## Ni5AuSn6 (space group R-3), -2.25% biaxial strain in the (0001) plane
HSE06 results
volume per atom: 17.6 A^3/atom

## Cu3Au-type VPt3
BEEF-vdW results
mean density of states in a window of roughly ±0.2 eV centred on EF: 1.172 states/eV per atom
mean Fermi velocity ⟨vF⟩: 2.464 10⁵ m/s
electron spin polarization in an energy window around EF: 72.01 %
maximum spin magnetic moment on a single atom: 1.487 μB
experimental value: VPt3 (phase not stated): ordered moment 1 μB (for V, 1.7 K, atomically ordered)

## B2 CoGa
RPA@PBEsol results
remark: doubtful: it includes the strain energy of another functional's geometry
enthalpy of formation: -0.24 eV atom⁻¹
experimental value: formation enthalpy -71 kJ/mol (B2)

## Y3N2 (space group R-3m), on the lattice of Sc3N2
HSE06 results
theoretical energy gap: 0.00 eV

## Rb2Zn2PAs (space group P-6m2)
MS2 results
volume per atom: 27.1 A^3/atom

## La2MgScNi4Ga4 (space group C2/m)
PBEsol results
volume per atom: 17.7 A^3/atom

## bismuth selenobromide (space group P63mc), +0.75% biaxial strain in the (0001) plane
PET-MAD-S 1.6+D3(BJ) (machine-learned potential) results
lowest zone-center optical phonon frequency (negative if imaginary): 19.92 cm^-1

## In3WTe2 (space group I4/mmm)
HSE06 results
enthalpy of formation: 0.49 eV atom⁻¹

## LuScTa2O8 (space group C2)
LMBJ results
remark: doubtful
electron effective mass: 2.15 m_0

## Sc3GeTe2 (space group Immm)
PBEsol results
Debye temperature (elastic): 324.9 K

## Mg2CdSn2Te5 (space group R3m)
r2SCAN results
enthalpy of formation: -0.52 eV atom⁻¹

## TlBiSe2 (space group R3m)
r2SCAN results
volume per atom: 30.5 A^3/atom

## SrZnO2 (space group R-3m), -1.2% biaxial strain in the (0001) plane
rigid-ion Morse (force field) results
remark: doubtful: it relaxed to a cell whose proportions differ from the given one's by over 8%
E_strain: 1.182 meV per atom
mean biaxial stress (tension positive): -0.816 GPa

## AlSc2Ga2N5 (space group R-3m)
r2SCAN results
volume per atom: 10.0 A^3/atom

## GaBr2I (space group C2/m), at 4 GPa
GLLB-SC results
theoretical energy gap: 4.22 eV

## ScGe2SbSe4S (space group Cm)
PET-OMat-S (machine-learned potential) results
Γ-point frequency of the computational cell's topmost phonon branch: 275.1 cm^-1